C24H31KN4O16 in P-1 / r2SCAN+rVV10 / mean atoms-in-molecules (AIM) basin volume for K 19.3 Å^3 / mean atoms-in-molecules (AIM) basin volume for C 8.4 Å^3 / mean atoms-in-molecules (AIM) basin volume for O 15.3 Å^3 / mean atoms-in-molecules (AIM) basin volume for N 6.9 Å^3 / mean atoms-in-molecules (AIM) basin volume for H 6.3 Å^3
MnGa2S4 in P-42m / DFT-r2SCAN / ⟨μ_spin(Mn)⟩ including induced moments 5 μB